Simulation summary

Sr₂Mg₄GaSn₃ [P4̄m2], 119Sn Mössbauer spectroscopy by r2SCAN → average isomer shift relative to CaSnO₃ or SnO₂ 1.90 mm/s
LiFeBr₃ [Ama2] by r2SCAN+U+rVV10 shifted to the HSE06 gap → direct absorption onset at α = 1 μm⁻¹ 3.91 eV, calculated energy difference ΔE (absorption onset minus band gap) 0.10 eV, direct absorption onset at α = 10 μm⁻¹ 4.49 eV, absorption coefficient at 589 nm from direct transitions 0.00 per μm, η_max of an ideal 0.5 μm thick solar cell (direct transitions only) 0.1 %